Calculated properties

GaAl3O6 (space group R-3, no. 148) | r2SCAN+rVV10 (remark: doubtful: it includes the strain energy of another functional's geometry) | ΔEf: -3.02 eV atom⁻¹